Simulation summary

At the r²SCAN level, lanthanum cobalt germanide (LaCo2Ge) (P6_3/mmc) shows a density of electronic states at εF of 0.86 per eV per atom.
According to r²SCAN, intermetallic ZrPt8Al2 (Immm) has a density of electronic states at εF of 0.52 per eV per atom.
According to r²SCAN, intermetallic LaAuZn2Ga (Imm2) has a density of electronic states at εF of 0.55 per eV per atom.
According to r²SCAN, RhTe2 (C2/m) has a density of electronic states at εF of 0.20 per eV per atom.